First-principles data

Crystal; System; Method; Shortest bond distance r(Si–Br) [Å]; Maximum bond length d_max(Si–Br) [Å]; Distance between the Si atoms [Å]
gaseous Si2Br6⁻; doublet, anion of: hexabromodisilane; ωB97X-D3(BJ); 2.252; 2.316; 2.374